GaFe5Ge2 (Cmcm) | r²SCAN (remark: the magnetic order is undecided) | net magnetic moment 1.0 μB/atom
InBi3Se6 (R3m) | ensemble Monte Carlo (on r²SCAN's valleys corrected by HSE06) | electron mobility along the field by Monte Carlo 390 cm²/(V s)
AlCuZr4 (P-6m2) | r²SCAN | density 6.32 g/cm³ | energy above competing phases 88 meV/atom | cohesive energy 5.22 eV/atom | states at Fermi level 0.80 per eV per atom
Al22GdO34 (P-1) | HSE06 | theoretical band gap 1.5 eV